Simulation summary

formula	symmetry	system	functional	remark	result
PdTa4	Fmmm	-	PET-OMat-S (machine-learned potential)	without LO-TO splitting	highest-frequency Γ mode without LO–TO splitting 171 cm⁻¹
In2AsSb(110) surface	I-42d	11.2 Å film	r2SCAN	-	E_surf 0.51 J/m2